{"formula": "cubic C6Cs2IrLiN6", "sg": "Fm-3m, no. 225", "case": "+3.6% equibiaxial strain in (001)", "xc": "mBJ", "remark": "doubtful", "electron effective mass [m_e]": 2.25}
{"formula": "tetragonal LaMgO4Y", "sg": "I4mm, no. 107", "case": "under 6 GPa", "xc": "GGA-PBEsol", "electron effective mass [m_e]": 0.52}
{"formula": "rhombohedral Al2O6SrTi", "sg": "R32, no. 155", "case": "under 3 GPa", "xc": "vdW-DF", "electron effective mass [m_e]": 1.42}
{"formula": "trigonal ordered Na0.5Li0.5S", "sg": "P3m1, no. 156", "xc": "GGA-PBEsol", "remark": "doubtful: the differences between the cells may be largely numerical noise or rounding", "electron effective mass [m_e]": 0.50}
{"formula": "monoclinic GeO8Si2Sn", "sg": "Pm, no. 6", "xc": "rSCAN", "electron effective mass [m_e]": 0.33}
{"formula": "monoclinic ordered Mg0.5Zn0.5O", "sg": "Cm, no. 8", "case": "ε = +2.4% along [010], all other strain components zero", "xc": "GGA-PBEsol", "electron effective mass [m_e]": 0.25}
{"formula": "orthorhombic ordered GeSe0.5Te0.5", "sg": "Pmn21, no. 31", "xc": "r2SCAN+rVV10", "electron effective mass [m_e]": 0.32}
{"formula": "trigonal ordered Mg0.25Zn0.75O", "sg": "P3m1, no. 156", "case": "+2.4% equibiaxial strain in (0001)", "xc": "LDA", "electron effective mass [m_e]": 0.19}
{"formula": "monoclinic Ag3P7Sn", "sg": "P21/m, no. 11", "case": "(001) plane strained biaxially by +3%, remaining dimensions unchanged", "xc": "r²SCAN", "remark": "doubtful: the k-points may have missed a band edge, or a crossing of bands", "electron effective mass [m_e]": 0.36}
{"formula": "hexagonal ordered W0.75Mo0.25Te2", "sg": "P-6m2, no. 187", "xc": "r2SCAN+rVV10", "electron effective mass [m_e]": 0.46}
{"formula": "HfSnS2Se2", "sg": "P3m1", "case": "-1.5% biaxial strain in the (0001) plane", "xc": "PBE+D3(BJ)", "electron effective mass [m_e]": 0.46}
{"formula": "1T-HfS2", "case": "under uniaxial strain of -2% in the [1-100] direction", "xc": "LDA", "electron effective mass [m_e]": 0.47}
{"formula": "monoclinic B3LaO6", "sg": "C2/c, no. 15", "case": "+2.4% equibiaxial strain in (001)", "xc": "GGA-PBEsol", "remark": "doubtful", "electron effective mass [m_e]": 8.07}
{"formula": "rhombohedral Br2GeI2Sn", "sg": "R3m, no. 160", "case": "under uniaxial strain of -2.4% in the [1-100] direction", "xc": "rev-vdW-DF2", "electron effective mass [m_e]": 0.35}
{"formula": "Rb4HCl3", "sg": "P4/mmm", "xc": "GGA-PBEsol", "electron effective mass [m_e]": 0.50}
{"formula": "TaVNb2O10", "sg": "Cm", "case": "at 5 GPa", "xc": "GGA-PBEsol", "remark": "doubtful", "electron effective mass [m_e]": 0.85}